DFT results

According to r2SCAN, the (110) MoSi2-type TaNi2 surface (TaNi2-terminated, with TaNi2 beneath) has an outward relaxation of surface Ni atoms relative to the slab center of -0.11 Å and an outward relaxation of surface Ta atoms relative to the slab center of -0.01 Å. According to r2SCAN, the (110) terbium niobate surface in C2/c (TbO-terminated, with O beneath) has an outward relaxation of surface O atoms relative to the slab center of 0.16 Å and an outward relaxation of surface Tb atoms relative to the slab center of -0.30 Å. According to r2SCAN, the (100) melilite-type Pr2Be2GeO7 surface (O-terminated, with Pr beneath) has an outward relaxation of surface O atoms relative to the slab center of 0.03 Å. According to r2SCAN, the (10-10) surface of ZrRuSi in P-62m (ending in Zr over Si) has an outward relaxation of surface Zr atoms relative to the slab center of -0.16 Å. According to r2SCAN, the (111) surface of Mg2RhPt in Fm-3m (ending in half a plane of Pt over Mg) has an outward relaxation of surface Pt atoms relative to the slab center of -0.34 Å. At the r2SCAN level, the (100) bismuth copper oxyselenide surface in P4/nmm (BiCuOSe-terminated, with BiCuOSe beneath) shows an outward relaxation of surface Bi atoms relative to the slab center of -0.18 Å, an outward relaxation of surface Cu atoms relative to the slab center of -0.49 Å, an outward relaxation of surface O atoms relative to the slab center of -0.02 Å and an outward relaxation of surface Se atoms relative to the slab center of 0.11 Å. According to r2SCAN, the (110) perovskite YGaO3 surface (O-terminated, with a half-occupied layer of O and Y beneath) has an outward relaxation of surface O atoms relative to the slab center of -0.06 Å. At the r2SCAN level, the (101) Tm(SeO3)Cl surface in Pnma (terminated by O (out of SeO), with Se (out of SeO) and Cl beneath) shows an outward relaxation of surface O atoms relative to the slab center of -0.08 Å. According to r2SCAN, the (10-10) hcp scandium surface (Sc-terminated, with Sc beneath) has an outward relaxation of surface Sc atoms relative to the slab center of -0.08 Å. According to r2SCAN, the (110) TiCoPtZn surface in F-43m (TiCoPtZn-terminated, with TiCoPtZn beneath) has an outward relaxation of surface Zn atoms relative to the slab center of 0.14 Å, an outward relaxation of surface Co atoms relative to the slab center of -0.11 Å, an outward relaxation of surface Ti atoms relative to the slab center of -0.05 Å and an outward relaxation of surface Pt atoms relative to the slab center of -0.08 Å. At the r2SCAN level, the (011) Ga2VO4 surface in Imma (terminated by a half-occupied layer of Ga, with Ga and O beneath) shows an outward relaxation of surface Ga atoms relative to the slab center of 0.30 Å. At the r2SCAN level, the (010) surface of Sc2TiO5 in Cmc21 (ending in O over O and ScTi) shows an outward relaxation of surface O atoms relative to the slab center of -0.06 Å. According to r2SCAN, the (100) Pt2Al surface in Pnma (Al-terminated, with Pt beneath) has an outward relaxation of surface Al atoms relative to the slab center of -0.29 Å. At the r2SCAN level, the (10-10) Y3Mg3Ir2Ag surface in P-62m (terminated by a half-occupied layer of YMgAg, with Mg beneath) shows an outward relaxation of surface Y atoms relative to the slab center of -0.38 Å, an outward relaxation of surface Mg atoms relative to the slab center of -0.12 Å and an outward relaxation of surface Ag atoms relative to the slab center of 0.03 Å. According to r²SCAN+U, the (130) Fe4O5 surface in Cmcm (terminated by a half-occupied layer of FeO, with FeO, O, Fe, O, FeO and FeO beneath) has an outward relaxation of surface Fe atoms relative to the slab center of -0.29 Å and an outward relaxation of surface O atoms relative to the slab center of -0.04 Å. According to r²SCAN+U, the (001) Sr2Co(BO3)2 surface in C2/m (Sr-terminated, with 2 O beneath) has an outward relaxation of surface Sr atoms relative to the slab center of -0.14 Å. According to r2SCAN, the (10-11) shandite-type Ni3Sn2S2 surface in R-3m (terminated by a half-occupied layer of NiSn, with S beneath) has an outward relaxation of surface Sn atoms relative to the slab center of -0.34 Å and an outward relaxation of surface Ni atoms relative to the slab center of -0.54 Å. At the r2SCAN level, the (100) surface of PtGaCrO6 in P42nm (ending in 3 O over PtGaCr) shows an outward relaxation of surface O atoms relative to the slab center of 0.10 Å. According to r2SCAN, the (110) surface of Heusler Rh2MnGe in Fm-3m (ending in Rh2MnGe over Rh2MnGe) has an outward relaxation of surface Rh atoms relative to the slab center of -0.14 Å, an outward relaxation of surface Mn atoms relative to the slab center of 0.18 Å and an outward relaxation of surface Ge atoms relative to the slab center of 0.03 Å. According to r2SCAN, the (001) ordered K0.75Li0.25Si surface in Pnma (terminated by 2 K, with KSi beneath) has an outward relaxation of surface K atoms relative to the slab center of -0.06 Å. At the r2SCAN level, the (0001) BaAg6F12 surface in R-3m (BaAg6F12-terminated, with BaAg6F12 beneath) shows an outward relaxation of surface Ba atoms relative to the slab center of -0.15 Å. At the r2SCAN level, the (100) Co3Pt5 surface in P4/mmm (terminated by a half-occupied layer of Co2Pt2, with CoPt3 beneath) shows an outward relaxation of surface Co atoms relative to the slab center of -0.31 Å and an outward relaxation of surface Pt atoms relative to the slab center of -0.42 Å. According to r²SCAN+rVV10, the (001) surface of Rb3BAs2 in C2/c (ending in Rb over As) has an outward relaxation of surface Rb atoms relative to the slab center of -0.15 Å. According to r2SCAN, the (111) Zn2Ge3O8 surface in C2/m (O-terminated, with GeO beneath) has an outward relaxation of surface O atoms relative to the slab center of -0.04 Å. At the r2SCAN level, the (10-11) surface of Ca3SeS2 in P-3m1 (ending in half a plane of Ca over S, Ca and Se) shows an outward relaxation of surface Ca atoms relative to the slab center of -0.24 Å. According to r2SCAN, the (0001) alpha-Na2MgPb surface (Na-terminated, with MgPb beneath) has an outward relaxation of surface Na atoms relative to the slab center of -0.07 Å. According to r2SCAN, the (100) Nb2Pd3S8 surface in Pbam (S-terminated, with Pd, S, S, Nb and S beneath) has an outward relaxation of surface S atoms relative to the slab center of 0.01 Å. According to r2SCAN, the (110) surface of NaGaCr2O8 in C2/m (ending in half a plane of O over Cr, half a plane of O and 2 O) has an outward relaxation of surface O atoms relative to the slab center of -0.11 Å. According to r²SCAN+rVV10, the (021) tin monosulfide surface in Cmcm (Sn-terminated, with S beneath) has an outward relaxation of surface Sn atoms relative to the slab center of -0.16 Å. At the r2SCAN level, the (100) pyrite-type osmium disulfide surface (S-terminated, with Os beneath) shows an outward relaxation of surface S atoms relative to the slab center of -0.03 Å. At the r2SCAN level, the (10-11) delafossite CuRhO2 surface (terminated by a half-occupied layer of Cu, with O beneath) shows an outward relaxation of surface Cu atoms relative to the slab center of -0.64 Å. According to r2SCAN, the (001) Sr4Cu2Fe3O8Se2 surface in I4/mmm (terminated by a half-occupied layer of Cu, with Se beneath) has an outward relaxation of surface Cu atoms relative to the slab center of -0.73 Å.